gas-phase reaction YCl3(SMe2) → YCl3 + Me2S; PBE0-D3(BJ) (remark: not checked against measurements); ΔH_diss(298 K) of the bond: 124.3 kJ/mol; reaction entropy at 298 K and 1 bar: 148 J/(mol K)